DFT results

With DFT-r2SCAN, we obtain for Ag4Zn3Ga4 in #47 a spectral reflectance R(λ) at 450 nm of 78 %, a spectral reflectance R(λ) at 550 nm of 77 %, a spectral reflectance R(λ) at 633 nm of 79 % and a spectral reflectance R(λ) at 650 nm of 80 %. With DFT-r2SCAN, we obtain for Nb3VGa2C2 in #156 (remark: metallic, and in good metals electrons carry most of the heat) a κe (Wiedemann–Franz, 300 K) of 26 W/m-K, a B/G ratio of 1.61, a longitudinal elastic wave velocity (vl) of 6.70 km s⁻¹, a transverse sound velocity of 3.90 km s⁻¹, an average speed of sound of 4.33 km s⁻¹, a Debye temperature θD of 537 K and a minimum lattice thermal conductivity κ_min of 1.4 W/m-K. With r²SCAN+U+rVV10, we obtain for Bi2MnCl8 in #12 a conduction-band effective mass of 0.91 mₑ. Calculations on KBaPS4 in Pnma with r²SCAN+rVV10 yield a mean atoms-in-molecules (AIM) basin volume for K of 22.8 Å3, a mean atoms-in-molecules (AIM) basin volume for Ba of 25.9 Å3, a mean atoms-in-molecules (AIM) basin volume for P of 9.8 Å3 and a mean atoms-in-molecules (AIM) basin volume for S of 32.7 Å3. With DFT-r2SCAN, we obtain for LaPt2Ge3 in #139 a theoretical band gap in the presence of spin-orbit coupling of 0.00 eV. With DFT-r2SCAN, we obtain for Y2TiGaN in P4/mmm an unscreened Drude plasma energy of 2.00 eV, a smallest principal value of unscreened ħω_p of 1.86 eV, a lowest bulk plasmon energy of 14.22 eV, an αs (opaque sample) of 50 %, a daylight transmission at 10 nm thickness of 25 % and a hyperbolic spectral bandwidth Δ(ħω) of 0.00 eV. With DFT-r2SCAN, we obtain for Sr2ZrGeS5 in Cmc21 a mean atoms-in-molecules (AIM) basin volume for Sr of 19.2 Å3, a mean atoms-in-molecules (AIM) basin volume for Zr of 13.0 Å3, a mean atoms-in-molecules (AIM) basin volume for Ge of 18.7 Å3 and a mean atoms-in-molecules (AIM) basin volume for S of 30.3 Å3. With r²SCAN+rVV10, we obtain for Cs3Be2Cl8 in #166 a net magnetic moment μ of 0.08 μ_B/atom.